Computed values

monoclinic zirconium(IV) oxide (P21/c), V_Zr defect, total magnetization (μB): 1 for q = -3, 0 for q = -4 by HISS (remark: one charge is never the lowest (negative U); the host also self-traps holes; such values missed their lab check) => emission width at 0 K (hole capture at charge -4) 0.58 eV